Calculated properties

hexagonal ZrO (space group P-62m), at 5 GPa by r²SCAN -> theoretical electronic band gap 0.0 eV
IrCo2 (space group P-3m1, trigonal) by GGA-PBEsol -> density of electronic states g(E) within roughly 0.4 eV on either side of the Fermi level 1.222 states/eV per atom, maximum local spin moment 1.616 Bohr magnetons